Calculated properties

amorphous HfO2 film surface carrying 6.7 fluorine atoms per nm², reaction HfCl* + F* + HCl(g) → HfCl2* + HF(g) at a top Hf atom (originally bonded to 5 F and 1 O), 1.19 nm² cell; rev-vdW-DF2//r2SCAN+rVV10 (remark: not checked against measurements; a state may be metastable; one patch of a glass that a learned potential made; the surface is metastable, as it has a lower form); reaction energy of the ligand's uptake: 0.26 eV
fluorinated α-Al2O3(0001), with 15.3 F per nm², reaction Al(C2H5)2* + F* + C2H6(g) → Al(C2H5)3* + HF(g) at a top Al atom (originally bonded to 3 O and 3 F), 1.37 nm² cell; RPBE//r2SCAN+rVV10 (remark: not checked against measurements); reaction energy of the ligand's uptake: 1.83 eV